{"formula": "clean platinum (111) surface", "case": "MoCl5 adsorbed on a full inhibitor layer of pyridine (bound by pyridine → C5H4N* + ½ H2; 4.2 per nm²), lateral cell area: 1.67 nm²", "xc": "r²SCAN+rVV10", "remark": "the adsorbed precursor is ionized, so this holds only at about one per cell", "closest approach of the molecule's Cl to any inhibitor H atom [angstrom]": 2.49, "vertical distance of the precursor's Mo above the undisturbed layer's highest heavy atom [angstrom]": 2.3, "net Bader charge of the adsorbed molecule [e]": -0.90}
{"formula": "bare TiN(100)", "case": "MoCl5 adsorbed on a full inhibitor layer of methanesulfonic acid (bound by MeSO3H → CH3SO3* + ½ H2; 5.6 per nm²), 1.78 nm² cell", "xc": "r²SCAN+rVV10", "remark": "the adsorbed precursor is ionized, so this holds only at about one per cell", "closest approach of the molecule's Cl to any inhibitor H atom [angstrom]": 2.65, "vertical distance of the precursor's Mo above the undisturbed layer's highest heavy atom [angstrom]": 3.7, "net Bader charge of the adsorbed molecule [e]": -0.57}